Computed values

With r2SCAN+rVV10, we obtain for the cubic ZnSe(110)/monoclinic LaTaO4(100) interface a work of separation W_sep of 0.758 J/m², a shortest nearest-neighbour distance across the interface of 2.02 Å and an interface dipole (ID) of 1.79 eV.
With r2SCAN+rVV10, we obtain for the cubic VN(100)/cubic Fe(100) interface a shortest nearest-neighbour distance across the interface of 1.92 Å and an interfacial contact potential of -0.0676 eV.
Calculations on Ba2TiSnO6 [Amm2] with r2SCAN yield a modulus of elasticity in shear of 91 GPa and a Young's modulus of elasticity of 224 GPa.
With r2SCAN+rVV10 with HSE06 band edges, we obtain for a hexagonal Hf(0001) contact to cubic BAs(111)B, fit 2 (remark: this method failed a lab check: a barrier's change between two metals on one substrate) an n-type Schottky barrier of 1.11 eV and a p-type Schottky barrier of 0.647 eV.
Calculations on the hexagonal BN(0001)/hexagonal Sr3GaN3(0001) interface with r2SCAN+rVV10 yield a work of separation W_sep of 0.368 J/m², a shortest nearest-neighbour distance across the interface of 3.29 Å and an interface dipole (ID) of -0.407 eV.
With r2SCAN+rVV10, we obtain for single-layer α-In2Se3 (octahedral In down) on a Ti2CCl2 electrode a work of adhesion W_adh for rigid separation of 0.244 J/m², an equilibrium interlayer distance deq of 3.43 Å, a contact work function of 4.64 eV and a VL shift on addition of the two-dimensional layer of -0.676 eV.
Calculations on a cubic Ir(111) contact to rhombohedral IrF3(01-12) with r2SCAN+rVV10 with HSE06 band edges (remark: this method failed a lab check: a barrier's change between two metals on one substrate) yield an n-type Schottky barrier of 2.26 eV and a p-type Schottky barrier of 0.972 eV.
With HSE06 with spin–orbit coupling, we obtain for the MgS/ZnxMg1−xS (x = 0.0625) heterojunction, pseudomorphic on GaAs(001) a conduction band lineup (Zn0.0625Mg0.9375S measured from MgS) of -0.0620 eV, a valence band lineup (MgS measured from Zn0.0625Mg0.9375S) of -0.0905 eV, a calculated band gap of MgS of 4.53 eV and a calculated band gap of Zn0.0625Mg0.9375S of 4.38 eV.
With a dielectric-dependent hybrid with spin–orbit coupling, we obtain for the PbHfxGe1−xO3 (x = 0.5)/NaSbO3 heterojunction, pseudomorphic on LSAT(001) (remark: this method failed a lab check: barrier for electrons) a conduction band lineup (NaSbO3 measured from PbHf0.5Ge0.5O3) of -1.29 eV.
Calculations on Ta2N3F [P21] with r2SCAN yield a mass per unit volume of 10.57 g/cm³, a formation energy ΔEcp relative to the most competing phases of 48 meV/atom and a cohesive energy per atom of 6.86 eV/atom.
With r2SCAN, we obtain for Sr2Cd2SbAsF2 [Pmma] a modulus of elasticity in shear of 25 GPa and a Young's modulus of elasticity of 63 GPa.
Calculations on a film of rhombohedral SrCN2(01-12) on cubic GaP(110) with r2SCAN+rVV10 with HSE06 band edges yield a valence band lineup (SrCN2 measured from GaP) of -2.32 eV and a conduction band lineup (SrCN2 measured from GaP) of -0.120 eV.
Calculations on monolayer WSe2 on W(100) with r2SCAN+rVV10 yield a work of adhesion W_adh for rigid separation of 1.66 J/m², an equilibrium interlayer distance deq of 2.39 Å, a contact work function of 4.21 eV and a VL shift on addition of the two-dimensional layer of -0.0874 eV.
Calculations on Y5C2Te3 [P-6m2] with r2SCAN+rVV10 yield a modulus of elasticity in shear of 59 GPa and a Young's modulus of elasticity of 145 GPa.
With HSE06 with spin–orbit coupling, we obtain for the Si1−xSnx (x = 0.09375)/Si heterojunction, pseudomorphic on Si0.75Ge0.25(001) a conduction band lineup (Si measured from Si0.90625Sn0.09375) of -0.130 eV, a valence band lineup (Si0.90625Sn0.09375 measured from Si) of 0.273 eV, a calculated band gap of Si0.90625Sn0.09375 of 0.818 eV and a calculated band gap of Si of 0.961 eV.
With r2SCAN+rVV10, we obtain for Fm-3m CaF2(111) on I-42d MgGeP2(110) a work of separation W_sep of 0.424 J/m², a shortest nearest-neighbour distance across the interface of 1.93 Å and an interface dipole (ID) of -0.994 eV.
With r2SCAN+rVV10, we obtain for the cubic YSb(100)/cubic TbTe(100) interface a work of separation W_sep of 1.30 J/m², a shortest nearest-neighbour distance across the interface of 3.07 Å and an interfacial contact potential of 0.732 eV.
With r2SCAN, we obtain for CaW in contact with a-Al2O3 (remark: a learned potential made the glass; this method failed a lab check: effective work function on HfO₂) an EWF of 3.33 eV.
Calculations on a film of trigonal MgBr2(0001) on orthorhombic Sc2S3(001) with r2SCAN+rVV10 with HSE06 band edges yield a valence band lineup (MgBr2 measured from Sc2S3) of -2.37 eV and a conduction band lineup (MgBr2 measured from Sc2S3) of 1.16 eV.
Calculations on GaTa2Hf4C5 [P63/mmc] (partner: Cu(111)) with PBEsol yield a DFT-PBEsol W_adh for the interface with Cu(111) of 4.16 J/m².
With DD-RSH-CAM with spin-orbit coupling, we obtain for LuScO3 [P63cm] a calculated VBM–CBM gap of 6.27 eV.
Calculations on FeCoB [I41/amd] with r2SCAN yield an epitaxial strain on GaAs(001) (best simple symmetry-preserving lattice match) of 3.1 %.
Calculations on single-layer MoSe2 on a PdTe2 electrode with r2SCAN+rVV10 with HSE06 band edges (remark: this method failed a lab check: a barrier's change between two contacts, against spectra) yield an n-type Schottky barrier of 0.916 eV and a p-type Schottky barrier of 0.889 eV.
With r2SCAN+rVV10, we obtain for the cubic Na2O(110)/rhombohedral Cs2O(10-14) interface a work of separation W_sep of 0.523 J/m², a shortest nearest-neighbour distance across the interface of 2.27 Å and an interface dipole (ID) of 1.61 eV.